copper (Cu) in Fm-3m, #225, foreign Mo atom on the (111) crystal face, unreconstructed, with the A step (close-packed, with a square microfacet), on the vicinal (557) surface with terraces 12.4 Å wide, one Mo per 7.6 Å of step, with Mo attached to the step as an adatom by DFT (PBEsol) (remark: converged only to about 0.04 eV) → work function change relative to the clean surface -0.25 eV
ruthenium (Ru) in P63/mmc, #194, foreign Al atom on the (0001) crystal face, unreconstructed, with the A step (close-packed, with a square microfacet), on the vicinal (01-19) surface with terraces 10.5 Å wide on average, between A and B steps in turn, one Al per 8.1 Å of step, with Al in place of a top-layer Ru atom in the terrace's middle by DFT (PBEsol) (remark: converged only to about 0.04 eV) → work function change relative to the clean surface -0.02 eV
Ni in Fm-3m, solute Cd on the (111) surface, unreconstructed, with the B step (close-packed, with a triangular microfacet), on the vicinal (332) surface with terraces 11.3 Å wide, one Cd per 7.3 Å of step, with Cd in place of a top-layer Ni atom in the terrace's middle by DFT (PBEsol) (remark: converged only to about 0.04 eV) → work function change relative to the clean surface -0.12 eV
molybdenum (Mo) in Im-3m, #229, H atom adsorption on the (110) surface, unreconstructed, with the step along [1-11], on the vicinal (5 4 -1) surface with terraces 11.5 Å wide, one H per 8.1 Å of step, with H at the step, bonded to 2 Mo of the step's edge by DFT (PBEsol) (remark: converged only to about 0.04 eV) → work function change relative to the clean surface 0.09 eV
palladium (Pd) in Fm-3m, #225, foreign Cd atom on the (111) crystal face, unreconstructed, with the A step (close-packed, with a square microfacet), on the vicinal (557) surface with terraces 13.4 Å wide, one Cd per 8.2 Å of step, with Cd in place of a top-layer Pd atom at the step's foot by DFT (PBEsol) (remark: converged only to about 0.04 eV) → work function change relative to the clean surface 0.00 eV
Pt in Fm-3m, solute Cu on the (111) surface, unreconstructed, with the B step (close-packed, with a triangular microfacet), on the vicinal (332) surface with terraces 12.8 Å wide, one Cu per 8.3 Å of step, with Cu in place of a top-layer Pt atom at the step's foot by DFT (PBEsol) (remark: converged only to about 0.04 eV) → work function change relative to the clean surface -0.04 eV
silver (Ag) in Fm-3m, #225, S atom adsorption on the (111) surface, unreconstructed, with the B step (close-packed, with a triangular microfacet), on the vicinal (332) surface with terraces 13.2 Å wide, one S per 8.6 Å of step, with S at the step, in an fcc hollow, bonded to 2 Ag of the step's edge and 1 Ag of the terrace by DFT (PBEsol) (remark: converged only to about 0.04 eV) → work function change relative to the clean surface 0.45 eV